As substituting for one Rh atom 4.5 Å beneath the stepped Rh(211) surface by BEEF-vdW on rescaled rev-vdW-DF2 geometries (remark: the same calculation in rev-vdW-DF2 missed its lab check on pure metals) → substitution energy (As taken from gaseous AsH3 minus 3/2 H2, Rh returned to solid Rh) -0.73 eV
single Rh-for-Mo substitution 1.1 Å under the terminating Si plane of tetragonal MoSi2(112) by BEEF-vdW on rescaled rev-vdW-DF2 geometries (remark: the same calculation in rev-vdW-DF2 missed its lab check on pure metals) → substitution energy (Rh taken from solid Rh, Mo returned to solid Mo) -0.23 eV, segregation energy (from the like site 5.0 Å deep, negative if this site is favored) -0.72 eV